DFT results

r²SCAN predicts that Bi$_{13}$Lu$_3$O$_{24}$ [R3, No. 146] has a calculated density of 8.81 g/cc, an E$_{hull}$ (compound itself excluded from the hull) of 18 meV atom⁻¹ and a cohesive energy E$_c$ of 4.52 eV per atom. r²SCAN predicts that the (110) surface of CoCuBeSi [F-43m] has an E$_{surf}$ of 1.5 J/m2. r²SCAN gives Sn$_2$CaTe$_3$ [I4/mmm, No. 139] an atomic volume of 33 Å³ per atom. HSE gives PbSbTeSeI [R$\bar{3}$m, No. 166] a computed E$_{gap}$ of 0.8 eV. r²SCAN gives CdCa$_3$O$_4$ [Pm$\bar{3}$m, No. 221] a calculated density of 4.54 g/cc, an E$_{hull}$ (compound itself excluded from the hull) of 2 meV atom⁻¹ and a cohesive energy E$_c$ of 5.07 eV per atom. r2SCAN+rVV10 predicts that the (001) surface of K2MgZnAs2 [P-4m2] has an IE (semilocal DFT) of 1.81 eV and an EA (semi-local DFT) of 0.66 eV. r²SCAN predicts that TcSn$_{16}$Zr$_6$CeO$_{48}$ [P$\bar{3}$1m, No. 162] has an atomic volume of 12 Å³ per atom. r2SCAN+rVV10 gives Mg$_2$Sc$_2$NaB$_6$ [P$\bar{6}$m2, No. 187] a net magnetization of 0.0 μB per atom. r2SCAN+U predicts that MnMoO4 [C2/m] has a modulus of elasticity in shear of 30 GPa and a modulus of elasticity in tension of 83 GPa. G0W0 with spin-orbit coupling predicts that ZrHfCa$_2$O$_6$ [P2$_1$/c, No. 14] has a computed E$_{gap}$ of 6.5 eV. r2SCAN+U predicts that Mg$_{16}$Bi$_6$O$_{25}$ [C2/m, No. 12] has a net magnetization of 0.0 μB per atom. r2SCAN+U predicts that TiFeSr$_2$O$_6$ [P4/mmm, No. 123] has a calculated density of 5.32 g/cc, an E$_{hull}$ (compound itself excluded from the hull) of 10 meV atom⁻¹ and a density of states at the Fermi level of 0.07 per eV per atom. derived from HSE06, and from the study of doping limits (r2SCAN, against HSE06's band edges) gives T2-MgAl2C2 [P-3m1] a doping-limit window width of 2.32 eV. r²SCAN gives Mg$_3$Er$_4$Si$_2$ [P2/m, No. 10] a calculated density of 6.14 g/cc, an E$_{hull}$ (compound itself excluded from the hull) of 95 meV atom⁻¹ and a density of states at the Fermi level of 0.52 per eV per atom. r²SCAN gives ZnCu$_2$LaCaSrSi$_3$ [Ama2, No. 40] an atomic volume of 22 Å³ per atom. HSE gives SrCaSi [P4/nmm] a computed minimum direct band gap of 1.07 eV and a computed electronic band gap E$_g$ with SOC included of 0.83 eV. SCAN gives Hg$_2$Hf$_3$C$_2$ [R$\bar{3}$m, No. 166] a heat of formation of -0.7 eV per atom. r2SCAN with independent particles and HSE06's gap, at long wavelengths gives LiSiB$_6$ [Cmce, No. 64] (gap: HSE06, wavelength: 589, thickness: 500) an index of refraction n(λ → ∞) at the independent-particle level of 2.79 and a Δn(ω→0) in the IPA of 0.019. r²SCAN gives TaPd2 [Immm] a bulk modulus B$_0$ of 224 GPa. r²SCAN predicts that the (1 1 0) Pd$_5$Sb$_3$ surface [C2/c, No. 15] has a vacuum work function of 4.7 eV. r2SCAN, from the Fermi surface gives PtNi$_4$Hf [F$\bar{4}$3m, No. 216] an average unscreened plasma frequency of 3.11 eV. r²SCAN predicts that α-Ga$_2$O$_3$ has a computed minimum direct band gap of 3.81 eV. Experiment gives it a smallest direct gap of 5.32 eV (corundum). HSE predicts that Cs5YBi4Te10 [C2/m] has a computed electronic band gap E$_g$ with SOC included of 1.08 eV. r²SCAN predicts that Al$_3$K$_3$Sb$_4$ [Pnna, No. 52] has a calculated density of 3.35 g/cc, an E$_{hull}$ (compound itself excluded from the hull) of 29 meV atom⁻¹ and a cohesive energy E$_c$ of 2.82 eV per atom. r²SCAN gives ZrTeO$_4$ [P2$_1$/c, No. 14] a heat of formation of -2.4 eV per atom. HSE06+D3 predicts that TcMo$_{17}$S$_{36}$ [Amm2, No. 38] (remark: the magnetic order is undecided) has a net magnetization of 0.0 μB per atom. DD-r2SCANH with spin-orbit coupling gives Y$_2$BaO$_4$ [Pnma, No. 62] a minimum direct energy gap less the fundamental gap with the dielectric-dependent hybrid DD-r²SCANH of 0.00 eV. r2SCAN+U gives garnet-type Al$_2$Mn$_3$Ge$_3$O$_{12}$ a bulk modulus B$_0$ of 158 GPa. vdW-DF-cx predicts that K2Sr8Te9 [P4/nmm] has a computed minimum direct band gap of 1.57 eV. r²SCAN predicts that Sn5O6 [P21] has an atomic volume of 19 Å³ per atom. r²SCAN predicts that the (0 0 1) Co$_3$Si surface [Cmcm, No. 63] has a vacuum work function of 4.8 eV. r2SCAN+rVV10 gives Sn$_2$Ti$_2$Y$_2$KRbO$_{12}$ [P2$_1$, No. 4] an area-averaged γ of the equilibrium crystal shape (ECS) of 0.57 J/m2 and a Wulff area ratio A$_{hkl}$/A$_{total}$ for the dominant form of 71 %.